Computed values

- PtAs2 (Pa-3): rVV10 C33 263 GPa, C44 60.8 GPa, C66 60.8 GPa
- LiCrGe2O6 pyroxene: PBE+U C33 155 GPa, C44 55.7 GPa, C66 64.2 GPa